Computed values

LDA (VWN) run on cubic Mn3Ge in Pm-3n (remark: doubtful) finished: net spin moment = 0.38 μB/atom [experiment: Mn3Ge (D0_22, I4/mmm): saturation moment per atom = 0.23 μB (298 K, composition Mn3.4Ge)]